When CuAu-ordered copper aluminium diselenide (+0.8% uniaxial strain parallel to [110]) is calculated with LDA, the lowest ω_opt(Γ) (< 0 if imaginary) is 53.23 cm⁻¹. Experimentally, unstrained SrO (Fm-3m) has a refractive index of 1.87 (average index). Experimentally, unstrained SrO (NaCl type, Fm-3m) has an electronic permittivity of 3.31. We ran r2SCAN+D4 on rock-salt strontia (No. 225) (-0.8% uniaxial strain parallel to [111]) and found that its lowest ω_opt(Γ) (< 0 if imaginary) is 218.4 cm⁻¹, its one-third of the trace of the high-frequency dielectric tensor is 3.522, its n_avg (long-wavelength limit, mean over directions) is 1.877 and its Δn (ne − no) is -0.004. We ran r²SCAN on CdSnO3 (P21/m) (-2.25% uniaxial strain along [010]) and found that its lowest ω_opt(Γ) (< 0 if imaginary) is 55.02 cm⁻¹, its one-third of the trace of the high-frequency dielectric tensor is 3.974 and its n_avg (long-wavelength limit, mean over directions) is 1.993. We ran WC on RbMgH₂F (No. 123) and found that its lowest ω_opt(Γ) (< 0 if imaginary) is 150.6 cm⁻¹. We ran PBEsol on NaCaP (No. 216) and found that its lowest ω_opt(Γ) (< 0 if imaginary) is 202.8 cm⁻¹, its one-third of the trace of the high-frequency dielectric tensor is 6.080, its mean phonon thermal conductivity κph at a temperature of 300 K is 8.098 W/(m·K), its average lattice thermal conductivity of the isotopically pure crystal at 300 K is 8.172 W/(m·K), its n_avg (long-wavelength limit, mean over directions) is 2.466 and its Δn (ne − no) is 0.000. We ran r²SCAN on CsY2TlTe4 (P-6m2) and found that its lowest ω_opt(Γ) (< 0 if imaginary) is 29.53 cm⁻¹. We ran PET-OMat-S (machine-learned potential) on Mo₂Ag₂Cu (No. 107) (under an applied pressure of 12 GPa) and found that its lowest ω_opt(Γ) (< 0 if imaginary) is 87.15 cm⁻¹. When LiBaSb (No. 187) (lattice fixed to that of LiBaAs) is calculated with PBEsol, the lowest ω_opt(Γ) (< 0 if imaginary) is 100.9 cm⁻¹.